DFT results

* MnNiTb₂O₆ [#14], for T = 300 K: r²SCAN+U cubic forces at classical thermal displacements percent of harmonic 14, four phonon percent of heat carrying phonons scattering 6, tunnelling percent of conductivity 5
* InGa3N4 [Cm], at 600 K: r²SCAN cubic forces at classical thermal displacements percent of harmonic 21, four phonon percent of heat carrying phonons scattering 11, tunnelling percent of conductivity 0.00
* alpha-BeH2 [Ibam], at 300 K: r²SCAN cubic forces at classical thermal displacements percent of harmonic 22, four phonon percent of heat carrying phonons scattering 33, tunnelling percent of conductivity 4
* hetaerolite (Mn₂ZnO₄), for T = 300 K: r²SCAN+U cubic forces at classical thermal displacements percent of harmonic 16, four phonon percent of heat carrying phonons scattering 5, tunnelling percent of conductivity 3